compound  system  method  N↑ − N↓ in the atom's Voronoi cell [electrons]
silicon-I  complex of an interstitial Cr atom and a substitutional C impurity, charge 0, spin 2, about Cs symmetry, nucleus: Si with 4 Si at 2.36 Å, 3.3 Å from the atom with the most spin  PBEsol on HSE06 geometries  0.024